Simulation summary

With MACE-MPA-0+D3(BJ) (machine-learned potential), we obtain for Li4CuNBr2 (#71) a GH of 18.97 GPa, a Hill-averaged Young's modulus of 48.43 GPa, a Poisson's ratio (Voigt–Reuss–Hill average) of 0.276, a longitudinal sound speed in the polycrystalline material of 4.269 km s⁻¹, an aggregate shear-wave velocity VS of 2.373 km s⁻¹ and a Debye temperature derived from elastic moduli of 310.1 K.
Calculations on BaSrCdF6 (#44) with evGW0@r2SCAN yield a calculated band gap of 8.44 eV.
With TM, we obtain for SrCu4As2 (#166) a ΔHf of -0.38 eV/atom.
Calculations on cinnabar (HgS) with HSE06+D3(BJ) yield a calculated Eg (direct) of 2.141 eV. In the lab, it shows a band gap of 2.1 eV (cinnabar (alpha), direct).
With DFT-HSE06, we obtain for Cs2H2FBr3 (#42) an average volume per atom of 33.6 A^3/atom.
With DFT-r2SCAN, we obtain for BaPtAs2 (P2/m) (remark: doubtful) an electron-phonon coupling parameter of 0.164 and a mean free path of electrons at 300 K of 18.50 nm.
Calculations on ordered Na0.8Li0.2I (#166) with HISS+SOC yield a calculated Eg (direct) of 4.793 eV.
Calculations on Sc3Hf2AlRh6 (Immm) (-2.4% biaxial strain in the (010) plane) with DFT-r2SCAN yield a density of states N(E) averaged over approximately EF ± 0.4 eV of 0.513 states/eV per atom, a strain energy of 1.638 meV/atom and an avg. in-plane stress (+ = tension) of -0.352 GPa.
Calculations on Cs2Hg2Br2ICl3 (#6) with DFT-r2SCAN (remark: doubtful: the cell and its end members may not have kept one structure) yield an E_mix (ref. CsHgBrI2 and CsHgBrCl2, both P21/m) of 6.738 meV/atom.
Calculations on K2In2SiGe3O12 (#1) with DFT-PBEsol yield an average volume per atom of 13.2 A^3/atom.
With DFT-HSE06, we obtain for MgZn2SeTe2 (#44) an average volume per atom of 28.2 A^3/atom.
Calculations on Ta2VC (P63/mmc) (on the lattice of Ta2AlC) with DFT-PBEsol yield a density of states N(E) averaged over approximately EF ± 0.2 eV of 1.075 states/eV per atom, a spin polarisation in the vicinity of the Fermi level of -1.16 % and a largest atomic spin magnetic moment of 0.652 μB.
Calculations on Cs2K3ClI4 (#71) with DFT-PBEsol yield an aggregate shear-wave velocity VS of 1.287 km s⁻¹ and a Debye temperature derived from elastic moduli of 119.5 K.
With rVV10, we obtain for Bi4TeSe5 (Cm) (remark: without LO-TO splitting) a highest optical phonon frequency at Γ of 163 cm-1.
Calculations on NaCdPO4 (#82) (+3% biaxial strain in the (100) plane) with HLE16 yield a calculated band gap of 4.78 eV.
With optB88-vdW, we obtain for HfNi5Al4 (#123) a calculated band gap of 0.00 eV.
With PET-OMat-S (machine-learned potential), we obtain for WRhPtNi (I-4m2) a ΔHf of -0.26 eV/atom.
With r2SCAN+rVV10, we obtain for YCo2BSi (#107) a density of states N(E) averaged over approximately EF ± 0.2 eV of 0.399 states/eV per atom.
Calculations on Sr3CaN4H2 (#1) with DFT-r2SCAN yield an avg. distance from Ca to its 7 NNs of 2.482 Å.
With DFT-PBEsol, we obtain for RbCuTe (#187) an average volume per atom of 30.0 A^3/atom.
Calculations on Ta2CrMn2V (C2/m) with DFT-PBEsol (remark: without LO-TO splitting) yield a highest optical phonon frequency at Γ of 402 cm-1.
Calculations on Cu7Ag (#225) with GFN1-xTB (tight binding) yield a softest optical mode frequency at q = 0 (negative if unstable) of 66.55 cm-1.
Calculations on CdZn2Te3 (#8) with DFT-HSE06 yield a calculated band gap of 2.02 eV.
With DFT-r2SCAN, we obtain for Ba6S5Te (#12) (+2.25% shear strain between [001] and [010]) a low-frequency dielectric constant of 14.1.